dissociation of adsorbed CH₃CH(CH₃)OH into adsorbed CH₃CH(CH₃)O and H on Mo(110) with 2.3 preadsorbed Cp ligands per nm², slab cell with a surface area of 1.75 nm²
functional: harmonic transition-state theory on rev-vdW-DF2
remark: this method missed its lab check on clean surfaces' barriers; any barrier to entering the layer is left out; may be too fast, as any rise to the separated fragments isn't counted
log10(sr) at 300 °C, with sr the reactive sticking coefficient without blocking by the layer: 0.0

H₂O* → OH* + H* step on the (0001) facet of Ru precovered with 1.3 COD per nm², 1.59 nm² cell, cod: 1,5-cyclooctadiene
functional: harmonic transition-state theory on rev-vdW-DF2
remark: this method missed its lab check on clean surfaces' barriers; any barrier to entering the layer is left out
log10(sr) at 300 °C, with sr the reactive sticking coefficient without blocking by the layer: -2.7

RhCl(CO)2* → RhCl(CO)* + CO* on Rh(211) precovered with 10.3 B atoms/nm², 1.07 nm² surface supercell
functional: harmonic transition-state theory on RPBE//rev-vdW-DF2
remark: may be too fast, as any rise to the separated fragments isn't counted
log10 of the reaction probability per gas-surface collision at 300 °C: 0.0

the reaction Ir(C2H4)2(Cp)* → Ir(C2H4)2* + (Cp)* on Ir(211) precovered with 7.7 NH per nm², 1.82 nm² cell
functional: harmonic transition-state theory on RPBE//rev-vdW-DF2
remark: may be too fast, as any rise to the separated fragments isn't counted
log10(sr) at 300 °C, with sr the reactive sticking coefficient without blocking by the layer: -32.1